According to r²SCAN+rVV10//rev-vdW-DF2, AlH3(N(CH3)3) adsorbed on Mo(110) precovered with 2.9 (CH3)3CN per nm² (1.75 nm² cell) (remark: the same calculation in rev-vdW-DF2 missed its lab check on clean surfaces; it may split as it lands; an adsorbed state may be short-lived; the clean surface's cell may differ in width) has a change in adsorption energy from the clean surface (positive if weaker) of 0.87 eV.